First-principles data

Task: estimate the HSE06 + SOC result for InP/In0.5Al0.3125Ga0.1875As on InP(001).
Answer: CBO (In0.5Al0.3125Ga0.1875As − InP) 0.008 eV, VBO (InP − In0.5Al0.3125Ga0.1875As) -0.278 eV, computed energy gap of InP 1.384 eV and computed energy gap of In0.5Al0.3125Ga0.1875As 1.114 eV

Task: estimate the r2SCAN+rVV10 result for a P-4m2 InGaSb2 (100) [zincblende (110)]/F-43m InSb (110) heterostructure (remark: not checked against measurements).
Answer: VBO (InGaSb2 − InSb) 0.07 eV and CBO (InGaSb2 − InSb) 0.04 eV

Task: estimate the r2SCAN+rVV10 with HSE06 band edges result for a Pnma CaH2 (001)/C2/m As2Te3 (001) heterostructure.
Answer: VBO (CaH2 − As2Te3) -1.22 eV and CBO (CaH2 − As2Te3) 2.24 eV

Task: estimate the r2SCAN+rVV10 result for Fd-3m ZrW2 (111) grown on P4_2/mnm TiO2 (101).
Answer: shortest nearest-neighbour distance across the interface 2.05 Å and interface dipole -1.02 eV

Task: estimate the HSE06 + SOC result for the Al0.9375In0.0625Sb/In0.0625Al0.5Ga0.4375Sb heterojunction on AlSb(110).
Answer: CBO (In0.0625Al0.5Ga0.4375Sb − Al0.9375In0.0625Sb) -0.126 eV, VBO (Al0.9375In0.0625Sb − In0.0625Al0.5Ga0.4375Sb) -0.185 eV, computed energy gap of Al0.9375In0.0625Sb 1.478 eV and computed energy gap of In0.0625Al0.5Ga0.4375Sb 1.167 eV

Task: estimate the DFT (r2SCAN) result for interfacial H interstitial, MoSi2(110) on Si(111) (0.49×10¹⁴/cm²) (remark: an idealized interface; this method failed its lab check).
Answer: electron barrier change due to interface doping, ΦBn(doped) − ΦBn(clean) -0.05 eV

Q: What does DFT (r2SCAN) give for C49-TiSi2 on Si(001), with segregated Ga?
A: The specific interfacial energy is 1.57 J/m2.

Q: What does r2SCAN+rVV10 give for P4/mmm MnPt (001) grown on I-42d AgAlS2 (101)?
A: The shortest nearest-neighbour distance across the interface is 2.56 Å and the interface dipole is 0.03 eV.

Q: What does r2SCAN with HSE06 band edges give for crystalline HfW on amorphous Al2O3 with 2 O/nm² between them (remark: a learned potential made the glass; doubtful)?
A: The EF − Ev at the interface is 4.723 eV.

Q: What does r2SCAN+rVV10 with HSE06 band edges give for the Pm-3m YPd3 (100)/P6_3/m PrBr3 (10-11) interface (remark: this method failed a lab check: a barrier's change between two metals on one substrate; 4f levels left out)?
A: The Ec − EF at the interface is 1.63 eV and the EF − Ev at the interface is 2.68 eV.

Task: estimate the DFT (r2SCAN) result for crystalline Nb3Re on amorphous ZrO2 with 4.5 O/nm² between them (remark: a learned potential made the glass).
Answer: vacuum WF of the gate electrode with the dielectric removed 4.946 eV and rigid work of separation 3.348 J/m2

Q: What does r2SCAN+rVV10 give for P4_2/nmc ZrO2 (001) (distorted by relaxation) grown on Fm-3m TaN (100) (remark: an idealized interface; this method failed its lab check)?
A: The reciprocal of the frozen-ion interface capacitance per unit area is -0.2 m²/F and the additional equivalent oxide thickness (EOT) with clamped ions is -0.1 Å.